Calculated properties

| Crystal | System | Functional | Bader charge of Cu (ground state) [e] | Bader charge of Cu (with the core hole, counting its charge) [e] |
|---|---|---|---|---|
| pristine copper (111) substrate | surface Cu atom (bonded to 9 Cu, and to S of the adsorbate; 0.1 Å above the adsorbate-free surface's top heavy atom) beside intact adsorbed PhSH, adsorption density 1.14 nm⁻² | r2SCAN on r2SCAN+rVV10 geometries | 0.07 | 0.57 |